DFT results

According to r²SCAN+rVV10, an aluminum atom occupying a germanium lattice site (Al_{Ge}) in monoclinic PdGeSe₃ in C2/m, monoclinic (1/6 substitution) has a substitution energy of -0.8 eV.

At the HSE06 hybrid DFT level, a neutral hafnium vacancy defect (Vac_{Hf}) in cubic HfMoCr₄ in F4̄3m, cubic (supercell size: 24 atoms, reference: pure elements) (remark: doubtful: it includes the strain energy of another functional's geometry) shows a defect formation enthalpy ΔHf of 4.3 eV.

According to vdW-DF-cx, a hafnium atom occupying a lanthanum lattice site (Hf_{La}) in monoclinic LaAl₃O₆ in C2/c, monoclinic (1/4 substitution) (remark: doubtful: it includes the strain energy of another functional's geometry) has a substitution energy of 3.2 eV.

At the DFT-LDA level, an isolated sheet of monoclinic Zr₂TiS₆ in C2/m, monoclinic (1 layer thick) shows a calculated band gap of 0.6 eV.

According to HSE06 hybrid DFT, the (101̄0) facet of trigonal Sc₂Au₃In in P3̄m1, trigonal (slab thickness = 8.2 Å) has a vacuum work function of 3.9 eV.

According to PET-MAD-S 1.6 (machine-learned potential), a neutral Al-on-Ti antisite (site 5 of 5) in TiAl in P3m1 (40-atom cell, Al-rich) has a defect formation enthalpy ΔHf of -0.4 eV.

At the HISS level, an isolated sheet of monoclinic WSnS₂Se₂ in Cm, monoclinic (1 layer thick) (remark: doubtful) shows a vacuum work function of 6.1 eV.

According to DFT (PBEsol), neutral uranium on the ruthenium site in URuGa<sub>5</sub> in P4/mmm, #123 (28-atom supercell) (remark: doubtful) has a density of states within about 0.4 eV of the Fermi energy of 1.030 states/eV per atom, a spin polarisation near the Fermi level of 0.78 %, a M_tot per cell of 0.691 Bohr magnetons and a max. atomic spin moment ms of 1.783 Bohr magnetons.

According to r2SCAN meta-GGA, the (010) facet of monoclinic SrAgBiSe₃ in P2₁/m, monoclinic (slab thickness = 6.3 Å) has an electron affinity of 3.8 eV.

According to r²SCAN50, monoclinic CsRbH₂BrCl₃ in C2, monoclinic has a volume per atom of 29 A^3/atom.

At the optB88-vdW level, a neutral palladium vacancy defect (Vac_{Pd}) (next to 4 La and 8 Pd) in monoclinic LaPd₆Te₂ in Cm, monoclinic (supercell size: 36 atoms, reference: pure elements) (remark: doubtful: it includes the strain energy of another functional's geometry) shows a defect formation enthalpy ΔHf of 1.1 eV.

According to r2SCAN meta-GGA, a tungsten atom occupying a cobalt lattice site (W_{Co}) in B2 cobalt monosilicide (3.7% W doping) has an a of 2.776 Å, a mean distance between the dopant and its 8 nearest neighbours of 2.472 Å and a volumetric strain based on volume per atom of 1.410 %.

According to EAM (force field), NiAu6Cu5 in Immm has a bulk elastic modulus of 123 GPa.

According to PET-OMat-S (machine-learned potential), trigonal Ti₂Mo₅CrN₈ in P3m1, trigonal has an isotropic shear modulus μ (Hill approximation) of 185.1 GPa, an E_VRH of 463.0 GPa, a single-crystal elastic constant C11 of 518.1 GPa, a single-crystal elastic constant C12 of 175.7 GPa, a single-crystal elastic constant C13 of 185.6 GPa and a single-crystal elastic constant C33 of 679.5 GPa.

According to N12, a nitrogen atom occupying an oxygen lattice site (N_{O}) (site 5 of 6) in triclinic ordered SrHf₀.₇₅Ti₀.₂₅O₃ in P1̄, triclinic (1/24 substitution) (remark: doubtful: it includes the strain energy of another functional's geometry) has a substitution energy of 5.7 eV.

At the r2SCAN meta-GGA level, monoclinic Pd₃In₄ in C2/m, monoclinic shows a density of states within about 0.4 eV of the Fermi energy of 0.389 states/eV per atom.

According to DFT (PBEsol), SrMg2Ag4 in I4/mmm (remark: doubtful) has a density of states within about 0.2 eV of the Fermi energy of 0.336 states/eV per atom.

At the PET-OMat-S (machine-learned potential) level, neutral carbon at an interstitial site (Cᵢ) in cubic PdSbSe in P2₁3, cubic (supercell size: 24 atoms, reference: pure elements) shows a defect formation enthalpy ΔHf of 3.8 eV.

At the HISS level, orthorhombic Hf₅TiPdSb in Pmm2, orthorhombic shows a calculated band gap of 0.0 eV.

According to r2SCAN meta-GGA, the (112̄0) facet of trigonal Co₃PtNi₂ in P3m1, trigonal (slab thickness = 6.4 Å) has a density of states within about 0.2 eV of the Fermi energy of 0.878 states/eV per atom, a spin polarisation near the Fermi level of -64.54 % and a max. atomic spin moment ms of 2.162 Bohr magnetons.

According to r²SCAN+D3(BJ)-ATM, a tin atom occupying an iridium lattice site (Sn_{Ir}) in monoclinic CuIrS₂ in P2₁/m, monoclinic (1/8 substitution) has a calculated largest gap near EF of 0.885 eV and a calculated energy gap between occupied and unoccupied states of 0.000 eV.

According to r2SCAN meta-GGA, a neutral Pd-on-Al antisite in Sr3Pd7Al2 in C2/m (36-atom cell) has a density of states within about 0.4 eV of the Fermi energy of 0.357 states/eV per atom.

According to HSE06 hybrid DFT, cubic V₃Ga₂C in P4₁32, cubic (remark: doubtful: it includes the strain energy of another functional's geometry) has a formation energy from the elements of -0.5 eV per atom.

According to DFT (PBEsol), MgTi4Rh5 in P4/mmm has a density of states within about 0.2 eV of the Fermi energy of 0.943 states/eV per atom.